- chalcopyrite silver thioaluminate (I-42d), Sc-for-Ag substitution (Sc_Ag), 1 in 8: DFT (r2SCAN) substitution energy -0.1 eV
- titanium vanadium nitride (Ti4VN4) (I4/m), Mn-for-vanadium substitution (Mn_V), 1 in 4: hybrid DFT (HSE06) DOS near E_F (about ±0.4 eV) 0.280 states/eV per atom, spin polarization near the Fermi level -20.04 %, net spin magnetisation per cell 4.078 Bohr magnetons, maximum site-projected spin moment 2.635 Bohr magnetons
- Zn2Hg3Mg2SbTe6 (P1), far pair: DFT (r2SCAN) (remark: doubtful: the cells may differ in a second way, such as a distortion that only some of them made, so their differences needn't come from the stated change) computed largest gap near E_F 0.750 eV
- A15 PtNb3 (Pm-3n), Ca-for-Nb substitution (Ca_Nb), 1 in 24: DFT-PBEsol substitution energy 1.7 eV
- Pd-Cu compound Pd4Cu5 (I4/mmm): MACE-MPA-0 (machine-learned potential) formation energy from the elements -0.1 eV atom⁻¹
- W-Al compound WAl5 (P6_322), Sb-for-W substitution (Sb_W), 1 in 8: DFT-PBEsol substitution energy 3.6 eV
- CrSc2SbO8 (Cmmm), Ca-for-Sc substitution (Ca_Sc), 1 in 8: hybrid DFT (HSE06) (remark: doubtful: it includes the strain energy of another functional's geometry) substitution energy 4.9 eV
- LaC8 (P6/mmm), (10-11) surface, 9.5 Å film: DFT (LDA) DOS near E_F (about ±0.2 eV) 0.261 states/eV per atom
- Mg-Au-Zn compound MgAuZn2 (I-4m2), (100) surface plane, 6.1 Å film: hybrid DFT (HSE06) (remark: doubtful: it includes the strain energy of another functional's geometry) surface energy γ 0.9 J/m^2
- Sr2CdO3 (Immm), neutral Cd-on-Sr antisite, 30-atom cell: r2SCANh computed largest gap near E_F 2.862 eV, computed ε(lowest unoccupied) − ε(highest occupied) 2.862 eV
- lanthanum(III) fluoride (LaF3) (P-3c1), Se-for-F substitution (Se_F) (next to 8 F and 4 La), 1 in 18: DFT (r2SCAN) net spin magnetisation per cell 1 Bohr magnetons, maximum site-projected spin moment 0.612 Bohr magnetons
- Y-Co-Al-Sn compound Y3CoAl3Sn2 (P-62m): MACE-MPA-0 (machine-learned potential) formation energy from the elements -0.6 eV atom⁻¹
- SnPb4Se3S2 (Cm): DFT-PBEsol unit-cell parameter a 7.327 Å, unit cell dimension b 4.245 Å, unit cell dimension c 17.49 Å, mass per unit volume 7.700 g/cm3, mean nearest-neighbour distance 2.976 Å, average distance between S and its 6 nearest neighbours 2.962 Å
- rubidium lithium cadmium fluoride (Rb2LiCdF6) (Fm-3m), K-for-Li substitution (K_Li), 1 in 4: BEEF-vdW DOS near E_F (about ±0.4 eV) 0.693 states/eV per atom
- Ni5Pt3Ge3Si5 (Cm), Co-for-Ni substitution (Co_Ni) (next to 3 Ge, 3 Ni, 1 Pt and 3 Si), 1 in 10: hybrid DFT (HSE06) DOS near E_F (about ±0.4 eV) 0.228 states/eV per atom
- PtTeSe4 (P-1), sheet, 2 layers: r2SCAN+D3(BJ) E_vac − E_CBM 4.7 eV
- Y-Ir-Ag compound Y4IrAg3 (P4/mmm), (110) surface plane, 9.9 Å film: r2SCAN+rVV10 WF 3.4 eV
- gallium iodide (Ga2I3) (P2_1/c), (100) surface plane, 12.8 Å film: DFT (r2SCAN) (remark: doubtful: it includes the strain energy of another functional's geometry) surface energy γ 0.1 J/m^2
- AuBi2Sb (R-3m), neutral Bi vacancy, 28-atom cell, from the pure elements: DFT (r2SCAN) defect formation enthalpy ΔH_f 1.4 eV
- YInI6 (C2), sheet, 1 layer: HISS computed direct band gap 3.110 eV
- D0c Pt3Al, Bi substituting for Al, 1 in 8: DFT-PBEsol DOS near E_F (about ±0.4 eV) 0.517 states/eV per atom
- La-Sc-Ni-Sn compound LaScNi2Sn2 (P-3m1), (10-10) surface plane, 15.3 Å film: HSE03 DOS near E_F (about ±0.2 eV) 0.498 states/eV per atom
- Cs2NaScH6 (Fm-3m), (110) surface, 6.3 Å film: hybrid DFT (HSE06) computed direct band gap 4.236 eV
- (11-20)-oriented Ta2BP surface (P6_3/mmc), 6.6 Å film: r2SCAN+SOC DOS near E_F (about ±0.2 eV) 0.472 states/eV per atom